Q: What does DD-PBE0 on HSE06 geometries give for a Zr–Sc defect pair (Zr_Hf–Sc_Hf) in m-HfO2 (charge 0, spin 1/2, about C1 symmetry, nucleus: O with 2 Hf at 2.14 to 2.23 Å and 1 Sc at 2.19 Å, with the most spin)?
A: The isotropic ¹⁷O hyperfine coupling a is -41.8 MHz, the axial ¹⁷O hyperfine coupling b (A∥ = a + 2b) is -120 MHz, the quadrupole coupling eQVzz/h of ¹⁷O is -14.1 MHz and the net spin on the atom (in its Voronoi cell) is 0.808 electrons.

Task: estimate the RPBE//r2SCAN+rVV10 result for the ligand transfer F* + Zn(C2H5)2 → C2H5* + ZnF(C2H5), which hands C2H5 to a top Zr atom (originally bonded to 6 F) on ZrF4(-111) in the β phase (surface area of 1.80 nm² per cell) (remark: not checked against measurements; the product has a lower form).
Answer: reaction energy (from the separated reactants to the separated products) 1.73 eV and desorption energy of the gaseous product 0.58 eV

Q: What does r2SCAN+rVV10 on rev-vdW-DF2 geometries give for an ordered monolayer of the phosphonic acid C11H23O3P (R-PO(OH)2 → RPO3H* + H*, R = undec-10-enyl, H* on a surface anion) on rutile TiO2, clean (110) surface (Γ = 2.61 molecules nm⁻², 1/cell) (remark: this kind of calculation missed its lab check; sensitive to the slab's thickness; such changes were mostly too negative)?
A: The change in work function on coating (the step in the vacuum level, with no band bending) is -1.02 eV.

Q: What does GGA-PBEsol give for Ta-site Mg impurity at the mixed dislocation (b = 1/2⟨111⟩, character angle 71°) in Ta (space group Im-3m) (b = 1/2⟨111⟩, line direction ⟨111⟩, slip plane (110), defect spacing of 8.5 Å along the line)?
A: The distance from Mg to its nearest atom (in the bulk) is 2.88 Å and the Löwdin charge of Mg (in the bulk) is 1.20 e.

Q: What does r2SCAN+rVV10 give for one Kr atom in amorphous phase of La2Si2O7 (at the bottleneck of one simulation cell, centered 1.98 Å from the nearest atom of the unperturbed glass, shortest guest–host contact Kr···O 2.78 Å) (remark: a learned potential made the glass; bonds of the glass change; the gas only turns or shifts at the saddle; a lower path may be missing)?
A: The length of the hop over the barrier is 0.1 Å, the largest net move of an atom of the glass in the hop over the barrier is 1.7 Å, the barrier of that single hop from its shallower side (at coarser settings) is 0.77 eV and the barrier of that single hop from its deeper side (at coarser settings) is 1.42 eV.

Q: What does r2SCAN+rVV10//rev-vdW-DF2 give for a SiH2Cl2 surface species on the silicon termination of C54-TiSi2(111) with CH3CH(CH3)O preadsorbed at an areal density of 4.4 nm⁻² (in-plane cell area 1.36 nm²) (remark: the same calculation in rev-vdW-DF2 missed its lab check on clean surfaces; the surface itself rearranges; the layer rearranges into a lower form than its reference; an adsorbed state may be short-lived; the search may have missed a lower arrangement of the layer; it binds differently on the clean surface)?
A: The change in adsorption energy from the clean surface (positive if weaker) is 0.21 eV.

Q: What does ωB97X-D3(BJ) give for the metathesis reaction RuH(O)F3 + AlH3 → RuH2(O)F2 + AlH2F in the gas phase (remark: a species has a lower, rearranged form)?
A: The Ru-H distance (new bond in the first product) is 1.57 Å, the Ru-H Mayer bond order (new bond in the first product) is 0.88 and the Hirshfeld charge on the Ru in the first product is 0.75 e.

Task: estimate the rev-vdW-DF2 result for an interstitial P impurity in the subsurface of Rh(211) (stepped) (P areal density 1.4 nm⁻², energetically preferred site between 2.15 and 4.3 Å deep) (remark: a host atom moved far off its site; metastable, as a structure with a displaced host atom lies lower).
Answer: vibrational frequency of P in the fixed host (lowest of three modes) 244 cm⁻¹, vibrational frequency of P in the fixed host (middle of three modes) 294 cm⁻¹ and vibrational frequency of P in the fixed host (highest of three modes) 460 cm⁻¹

Q: What does HSE06 give for a Zn–Zn defect pair (Zn_Al–Zn_Al) in α-Al2O3 (charge +1, spin 3/2, about C1 symmetry, nucleus: O with 3 Al at 1.89 to 1.96 Å and 1 Zn at 2.14 Å, 2.48 Å from the atom with the most spin) (remark: the ground state is unsure)?
A: The isotropic ¹⁷O hyperfine coupling a is -11.9 MHz, the axial ¹⁷O hyperfine coupling b (A∥ = a + 2b) is -23.0 MHz, the quadrupole coupling eQVzz/h of ¹⁷O is -7.35 MHz, the field-gradient asymmetry η is 0.41, the net spin on the atom (in its Voronoi cell) is 0.419 electrons and the net s spin on the atom (in its PAW sphere) is 0.008 electrons.

Q: What does rev-vdW-DF2 give for the band of the antisymmetric Ge-Si stretch of Si bonded to two Cl and two Ge (mixed with the skeletal bend at Si bonded to two Cl and two Ge; one mode per cell) at the reacting site after the step SiCl2(g) → SiCl2* (at neighbouring atoms of two dimers in one row (bare Ge and bare Ge)) on bare silicon (001) surface with a 2×1 reconstruction (in-plane cell area of 2.4 nm²) (remark: not checked against measurements; the product may have lower forms)?
A: The infrared intensity (per cell, field normal to the surface) is 0.4 km/mol.

Q: What does r2SCAN molecular dynamics give for the recoil ejection of SiF(OH) from the surface of HF-dosed α-cristobalite SiO2(101) (0.6 nm⁻² HF on a surface with 4.9 nm⁻² F) (single-trajectory MD, 17.18 eV recoil of the whole SiF(OH) group along the outward surface normal, 2 Si-O bonds to the surface, Si 1.47 Å below the highest atom, 1.63 nm² cell, 0 K, departing fragment including ligands taken along by the kicked atoms and excluding any that broke off)?
A: The force pulling the departing fragment back (at 7.5 fs) is 8.57 eV/Å, the force pulling the departing fragment back (at 16.77 fs) is 9.50 eV/Å, the force pulling the departing fragment back (at 26.88 fs) is 9.20 eV/Å, the force pulling the departing fragment back (at 44.05 fs) is 2.44 eV/Å and the force pulling the departing fragment back (at 74.57 fs) is -1.71 eV/Å.

Q: What does PBEsol ΔSCF on r2SCAN geometries give for a Sc–F defect pair (Sc_Si–F_C) in 4H-SiC (4H polytype, charge 0, on the C site with 4 Si at 1.89 Å and the Si site with 4 C at 1.89 to 1.90 Å, atom: F with 1 Si at 1.64 Å and 1 Sc at 2.01 Å, part of the defect) (remark: such values missed their lab check, which had only other elements)?
A: The core-level F 1s binding-energy shift (relative to F on C's site at charge +1) is -0.58 eV.

Q: What does HSE06 on r2SCAN geometries give for an O atom (neighbours Ga at 1.86 Å (which has 4 O), In at 2.09 Å (5 O), In at 2.19 Å (6 O); 2.49 Å from the defect) at interstitial H (charge -1; as H on metal; nearest metals Zn at 1.6 Å, In at 1.9 Å, Ga at 2.5 Å, Ga at 3.0 Å and Ga at 3.4 Å) in amorphous In-Ga-Zn oxide (In:Ga:Zn = 1:1:2) (remark: such values missed their lab check; a learned potential made the glass; usually not the lowest form at this charge; includes a lasting rearrangement of the glass)?
A: The quadrupole coupling C_Q of ¹⁷O is 5.21 MHz and the field-gradient asymmetry η is 0.37.

Task: estimate the r2SCAN+rVV10 result for a bilayer of PtSSe (S-Pt-Se from the bottom) on PtS2 sliding from AbC AcB to AbC BaC stacking (sites lettered from the bottom, anions in capitals, strained to a common lattice) (remark: not checked against measurements).
Answer: interlayer binding energy (in AbC AcB stacking) 20.21 meV/Å², sliding barrier (out of AbC AcB stacking) 25.10 meV per unit cell, sliding barrier per area (out of AbC AcB stacking) 2.281 meV/Å², sliding barrier (out of AbC BaC stacking) 23.55 meV per unit cell and peak interlayer shear stress (out of AbC AcB stacking) 559 MPa

Task: estimate the r2SCAN-D4//ωB97X-D3(BJ) result for gaseous Ag(dmae) (name: (2-dimethylaminoethoxo)silver) (remark: not checked against measurements; the ion is at best metastable).
Answer: adiabatic ionization energy 7.12 eV

Task: estimate the HSE06 result for Ga substituting for P in ZB InP (charge -1, spin 1/2, about C1 symmetry, nucleus: P with 4 In at 2.56 to 2.57 Å, 4.24 Å from the atom with the most spin).
Answer: net spin on the atom (in its Voronoi cell) 0.056 electrons, net s spin on the atom (in its PAW sphere) 0.003 electrons, net p spin on the atom (in its PAW sphere) 0.028 electrons and net d spin on the atom (in its PAW sphere) 0.001 electrons